Ba2PbBiO6 [C2/m], (10-1) surface by r2SCAN => γ$_{surf}$ 0.66 J/m2
intermetallic Pd$_{2}$Zn(001) [I4/mmm] by LDA => γ$_{surf}$ 2.03 J/m2
Sc$_{3}$Sb$_{2}$S(10-13) [P-3m1] by r2SCAN => γ$_{surf}$ 0.67 J/m2
MgGeSe2 [R-3m], (10-14) surface by r2SCAN => γ$_{surf}$ 0.24 J/m2
indium tellurate (In$_{2}$TeO$_{6}$) [P312], (10-11) facet by r2SCAN (remark: may be polar) => γ$_{surf}$ 1.22 J/m2
intermetallic OsIr$_{3}$Al$_{4}$(11-20) [R-3m] by r2SCAN => γ$_{surf}$ 2.52 J/m2
scandium orthoborate (ScBO$_{3}$) [C2/c], (31-1) facet by r2SCAN => γ$_{surf}$ 0.91 J/m2
tungsten monoboride (WB) [P6$_{3}$/mmc], (10-12) facet by r2SCAN (remark: perhaps lowered by a distortion) => γ$_{surf}$ 2.29 J/m2